DFT results

We ran r2SCAN+SOC on monoclinic dicopper tin trisulfide (remark: The undoped crystal's own electrons and holes change the coefficient by 10 μV/K or more up to 10¹⁹ per cm³ at 300 K, up to 10²⁰ at 600 K and up to 10²⁰ at 900 K, and the second set's often at heavier doping and lower temperature too. Those values, of which some even have their sign reversed, hang on the gap, and on giving electrons and holes the same relaxation time. r2SCAN usually makes a gap too narrow. HSE06 gives these bands a gap of 0.57 eV) and found that its electrical conductivity per relaxation time σ/τ of the undoped material at 300 K is 0.88 ×10¹⁸ per Ω m s, its electrical conductivity per relaxation time σ/τ of the undoped material at 600 K is 2.3 ×10¹⁸ per Ω m s and its electrical conductivity per relaxation time σ/τ of the undoped material at 900 K is 4.5 ×10¹⁸ per Ω m s.